Computed values

amorphous InGaZnO_x (In/Ga/Zn molar ratio 1/3/6), O atom (bonded to 1 Ga and 2 Zn; 3.47 Å from the defect) at an O vacancy with one H 4.0 Å away (charge -1; as H on metal; the missing O was bonded to 2 Ga and 2 Zn; the metals nearest to the vacant site are Ga at 1.3 Å, Zn at 1.8 Å, Zn at 2.0 Å, Zn at 3.1 Å and Ga at 3.6 Å); r2SCAN (remark: not checked against measurements; a learned potential made the glass; metals trap two of the electrons, and in HSE06 such forms are almost never as stable as charge +1; includes a lasting rearrangement of the glass; without the cell's charged background, about 0.2 eV higher per unit of positive charge; with the core hole its sign may differ); initial-state O 1s core-level shift (CLS) from the mean O binding energy in the defect-free film: -0.84 eV; initial-state chemical shift of the O 1s XPS binding energy from the same atom's defect-free value: -0.58 eV
Ga-Zn-O in the amorphous phase (Ga:Zn at. ratio 5:1), O atom (of a hydroxyl; neighbours Ga at 2.03 Å (which has 5 O), Zn at 2.09 Å (5 O), Ga at 2.10 Å (4 O); H at 1.009 Å; 1.01 Å from the defect) at interstitial H (charge -1; as a hydroxyl; nearest metals Ga at 2.3 Å, Ga at 2.4 Å, Ga at 2.4 Å, Zn at 2.7 Å and Ga at 3.1 Å); r2SCAN (remark: not checked against measurements; a learned potential made the glass; metals trap two of the electrons; includes a lasting rearrangement of the glass; without the cell's charged background, about 0.2 eV higher per unit of positive charge; with the core hole its sign may differ); initial-state O 1s core-level shift (CLS) from the mean O binding energy in the defect-free film: 0.49 eV; initial-state chemical shift of the O 1s XPS binding energy from the same atom's defect-free value: 0.88 eV